Computed values

formula, functional, remark, result
zinc(0001) on top of scheelite-structured calcium tungstate (001), r2SCAN+rVV10, this method failed a lab check: a work of adhesion's change between two substrates, interfacial cleavage energy 0.370 J/m^2; work of adhesion (capped at twice the metal surface energy) 0.367 J/m^2; Young–Dupré contact angle 111 degrees
tetragonal ditungsten boride (101) on tetragonal tin dioxide (101), r2SCAN+rVV10, this method failed a lab check: work of separation, work of separation (WoS) 3.36 J/m^2
rhombohedral boron(10-11) on trigonal SrMg2As2(0001), r2SCAN+rVV10, -, work of separation (WoS) 1.53 J/m^2; minimum interfacial distance 2.20 Å; dipole potential step across the interface 1.71 eV
tetragonal calcium peroxide (001) on cubic carbon(100), r2SCAN+rVV10, -, work of separation (WoS) 0.977 J/m^2; minimum interfacial distance 1.30 Å; dipole potential step across the interface 0.486 eV
cubic sodium bromide (110) on double perovskite tricalcium tungstate (10-1), r2SCAN+rVV10, -, work of separation (WoS) 0.845 J/m^2; minimum interfacial distance 2.23 Å; dipole potential step across the interface -0.0744 eV
I-42d MgGeP2(100) on P63mc ZnO(11-20), r2SCAN+rVV10, -, work of separation (WoS) 1.53 J/m^2; minimum interfacial distance 1.63 Å; dipole potential step across the interface 0.227 eV
P42/mnm RuO2(100) on Pnma Pd3B(001), r2SCAN+rVV10, -, work of separation (WoS) 2.27 J/m^2; minimum interfacial distance 1.32 Å; V_CPD 0.807 eV
α-Pt2Si(101) on fluorite thorium dioxide (111), r2SCAN+rVV10, this method failed a lab check: work of separation, work of separation (WoS) 1.20 J/m^2
trigonal magnesium chloride (0001) on trigonal MgO2H2(0001), r2SCAN+rVV10, -, work of separation (WoS) 0.192 J/m^2; minimum interfacial distance 2.42 Å; dipole potential step across the interface -0.00207 eV
titanium nitride (001) on top of wurtzite-structured beryllium oxide (11−20), r2SCAN+rVV10, this method failed a lab check: a work of adhesion's change between two substrates, interfacial cleavage energy 0.470 J/m^2; work of adhesion (capped at twice the metal surface energy) 0.472 J/m^2; Young–Dupré contact angle 137 degrees
"fcc gold(111) on orthorhombic molybdenum diphosphide (010), fit 3", r2SCAN+rVV10, -, work of separation (WoS) 1.53 J/m^2; minimum interfacial distance 2.31 Å; V_CPD 0.363 eV
cubic potassium zinc fluoride (110) on fluorite calcium fluoride (110), r2SCAN+rVV10, -, work of separation (WoS) 0.790 J/m^2; minimum interfacial distance 2.25 Å; dipole potential step across the interface 1.87 eV
"cubic sodium chloride (100) on tetragonal AlGaAs2(100) [zincblende (110)], fit 2", r2SCAN+rVV10, -, work of separation (WoS) 0.374 J/m^2; minimum interfacial distance 2.41 Å; dipole potential step across the interface -1.66 eV
cubic calcium selenide (100) on tetragonal AlInAs2(001) [zincblende (100)], r2SCAN+rVV10, -, work of separation (WoS) 0.821 J/m^2; minimum interfacial distance 3.04 Å; dipole potential step across the interface -1.14 eV
"cubic potassium tantalate (100) on cubic zinc selenide (100), fit 2", r2SCAN+rVV10, -, work of separation (WoS) 1.05 J/m^2; minimum interfacial distance 1.86 Å; dipole potential step across the interface -2.71 eV
cubic beryllium sulfide (110) on ferroelectric orthorhombic zirconia(100), r2SCAN+rVV10, -, work of separation (WoS) 0.759 J/m^2; minimum interfacial distance 1.60 Å; dipole potential step across the interface 0.565 eV
cubic iridium(110) on orthorhombic Pd3S(001), r2SCAN+rVV10, -, work of separation (WoS) 3.94 J/m^2; minimum interfacial distance 2.64 Å; V_CPD 0.828 eV
"α-SnWO4(010) on orthorhombic tantalum(V) nitride (001), fit 2", r2SCAN+rVV10, -, work of separation (WoS) 1.10 J/m^2; minimum interfacial distance 2.04 Å; dipole potential step across the interface 0.141 eV
hexagonal BaAg5(10-10) on orthorhombic platinum digermanide (010), r2SCAN+rVV10, -, work of separation (WoS) 2.03 J/m^2; minimum interfacial distance 2.49 Å; V_CPD -1.88 eV
cubic calcium sulfide (100) on tetragonal strontium peroxide (001), r2SCAN+rVV10, -, work of separation (WoS) 0.414 J/m^2; minimum interfacial distance 2.53 Å; dipole potential step across the interface 0.327 eV
"fluorite calcium fluoride (111) on rhombohedral RbHoO2(10-11), fit 3", r2SCAN+rVV10, -, work of separation (WoS) 0.568 J/m^2; minimum interfacial distance 2.29 Å; dipole potential step across the interface 2.38 eV
cubic calcium sulfide (100) on rhombohedral RbLuS2(0001), r2SCAN+rVV10, -, work of separation (WoS) 0.162 J/m^2; minimum interfacial distance 3.53 Å; dipole potential step across the interface 0.582 eV
cubic titanium carbide (100) on hexagonal ruthenium(10-10), r2SCAN+rVV10, -, work of separation (WoS) 3.89 J/m^2; minimum interfacial distance 1.99 Å; V_CPD -0.226 eV
F-43m GaAs(110) on R-3m Ba3V2O8(01-12), r2SCAN+rVV10, -, work of separation (WoS) 0.868 J/m^2; minimum interfacial distance 2.02 Å; dipole potential step across the interface 2.06 eV